4H-SiC, complex formed by chlorine incorporated on the carbon sublattice and carbon on the silicon site ($\mathrm{Cl_{C}}$–$\mathrm{C_{Si}}$), 4H polytype, charge +2, spin 1/2, on the hexagonal site of Si and the quasi-cubic site of C, about Cs symmetry, nucleus: C with 3 C at 1.56 to 1.57 Å, part of the defect and with the most spin / HSE06 / principal ¹³C hyperfine value (smallest in size) 41.8 MHz / principal ¹³C hyperfine value (middle in size) 41.9 MHz / principal ¹³C hyperfine value (largest in size) 225 MHz / core-polarization part of the isotropic ¹³C hyperfine coupling -73.7 MHz
cubic diamond (C), complex formed by a carbon self-interstitial and a germanium substitutional ($\mathrm{C_{i}}$–$\mathrm{Ge_{C}}$), charge +1, spin 1/2, about C1 symmetry, nucleus: C with 3 C at 1.30 to 1.44 Å, part of the defect and with the most spin / HSE06 / principal ¹³C hyperfine value (smallest in size) 44.6 MHz / principal ¹³C hyperfine value (middle in size) 47.7 MHz / principal ¹³C hyperfine value (largest in size) 234 MHz / core-polarization part of the isotropic ¹³C hyperfine coupling -72.7 MHz